Calculated properties

r²SCAN on HSE06 geometries run on ordered Hf₀.₅Zr₀.₅O₂ [Pc], oxygen divacancy (V_{O}–V_{O}), polar orthorhombic phase, Hf and Zr in alternate (001) planes, charge -1, spin 1/2, on the O site with 2 Hf and 2 Zr at a mean 2.19 Å and the O site with 2 Hf and 2 Zr at a mean 2.19 Å, about C1 symmetry, nucleus: Zr with 6 O at 2.07 to 2.24 Å, 3.4 Å from the atom with the most spin (remark: hardly checked against measurements for such a metal; this charge is never the stable one; much of the isotropic part may be the PAW potential's error; the isotropic part is numerically unsure by about 3 MHz; the orbital term is left out, and may be large; the isotropic part lacks core polarization; in a test radical the isotropic part was over 25% off the all-electron value) finished: a_iso(⁹¹Zr) = 15.6 MHz
r²SCAN on HSE06 geometries run on monoclinic ZrO2 [P21/c], interstitial Zr, charge +1, spin 1/2, about C1 symmetry, nucleus: Zr with 7 O at 2.13 to 2.29 Å and 1 Zr at 2.76 Å, 2.76 Å from the atom with the most spin (remark: hardly checked against measurements for such a metal; much of the isotropic part may be the PAW potential's error; the isotropic part is numerically unsure by about 3 MHz; the orbital term is left out, and may be large; the isotropic part lacks core polarization; in a test radical the isotropic part was over 25% off the all-electron value) finished: a_iso(⁹¹Zr) = -17.8 MHz